{"compound": "monoclinic HfO2", "space_group": "P21/c", "system": "Mo on Hf's site, charge -3, spin 1/2, about C1 symmetry, nucleus: Hf with 7 O at 1.99 to 2.29 Å, 3.89 Å from the atom with the most spin", "method": "PBEsol on HSE06 geometries", "remark": "hardly checked against measurements for such a metal; this charge is never the stable one; the isotropic part lacks core polarization", "isotropic ¹⁷⁷Hf hyperfine coupling a [MHz]": 7.26, "axial ¹⁷⁷Hf hyperfine coupling b (A∥ = a + 2b) [MHz]": 0.35}